Crystal & Symmetry & System & Method & Remark & Isotropic HFCC for ¹³C [MHz] & ¹³C anisotropic hyperfine parameter b (A∥ = a + 2b) [MHz] \\
\hline
4H-silicon carbide & P63mc & H_{i} defect, 4H polytype, charge 0, spin 1/2, about C3v symmetry, nucleus: C with 4 Si at 1.88 to 1.89 Å, 3.83 Å from the atom with the most spin, mean of 3 alike & r2SCAN on HSE06 geometries & this charge is never the stable one; in a test radical the isotropic part was over 25% off the all-electron value & 17.2 & 1.87 \\